{"compound": "MnPd8Te2", "space_group": "C2/m", "method": "r2SCAN meta-GGA", "mean atomic volume [Å3/atom]": 16.8}
{"compound": "C12H34Cl2N4O2P2Pt", "space_group": "P-1", "method": "r2SCAN+rVV10", "DOS effective mass md* of the conduction band [m_0]": 4.3, "conduction-band effective DOS at 300 K [per cm³]": 2.2e+20, "energy of the next conduction band above the lowest one [eV]": 0.43, "effective mass of a hole (m*h) [m_0]": 27, "valence-band density-of-states effective mass [m_0]": 13, "effective density of states in the valence band at 300 K [per cm³]": 1.2e+21}
{"compound": "CaNi5Sn3", "space_group": "Cmcm", "method": "r2SCAN meta-GGA", "width of the hyperbolic frequency range [eV]": 0.00, "⟨ε2^inter⟩ (800–2500 nm)": 36}
{"compound": "Sn2TaNbTe4", "space_group": "P-6m2", "method": "r2SCAN+rVV10", "interband ε2 at 3 eV": 12, "interband ε2 at 5 eV": 11}
{"compound": "HfCo2Pd", "space_group": "P4/mmm", "method": "r2SCAN meta-GGA", "fractional change in magnetic moment per fractional change in volume": 1.39, "bulk modulus [GPa]": 171}
{"compound": "La2YS3", "space_group": "P-3m1", "method": "r2SCAN meta-GGA", "avg. Bader vol. (La) [Å^3]": 22.6, "avg. Bader vol. (Y) [Å^3]": 15.5, "avg. Bader vol. (S) [Å^3]": 27.7}
{"compound": "SrMnSbF", "space_group": "P4/nmm", "method": "r2SCAN meta-GGA", "in-plane (ab) electron effective mass [m_0]": 1.6, "me*[001] [m_0]": 5.8}
{"compound": "Zr3VF15", "space_group": "R-3c", "method": "r2SCAN+U", "elastic constant C11 [GPa]": 169, "elastic constant C12 [GPa]": 57.1, "elastic constant C13 [GPa]": 81.3, "elastic constant C33 [GPa]": 204, "elastic constant C44 [GPa]": 95.5, "elastic constant C14 [GPa]": 39.8}
{"compound": "Sc4ZrIn3", "space_group": "I4/mmm", "method": "r2SCAN meta-GGA", "interband ε2 at 0.5 eV": 76, "interband ε2 at 0.75 eV": 47, "interband ε2 at 1 eV": 40, "interband ε2 at 1.25 eV": 29, "interband ε2 at 1.5 eV": 20, "interband ε2 at 2 eV": 19}
{"compound": "Ba2AgIn2", "space_group": "C2/m", "method": "r2SCAN meta-GGA", "bulk modulus [GPa]": 31}
{"compound": "VNiSb", "space_group": "P4/nmm", "method": "r2SCAN meta-GGA", "DOS(EF) (with SOC) [per eV per atom]": 0.51}
{"compound": "Sr3Ga3Si2", "space_group": "Cmcm", "method": "r2SCAN meta-GGA", "elastic shear modulus [GPa]": 35.5, "E [GPa]": 85.5, "negative ratio of transverse to axial strain": 0.20, "crystal density [g/cm³]": 4.28, "bulk modulus [GPa]": 47.9, "universal anisotropy index A^U": 0.17}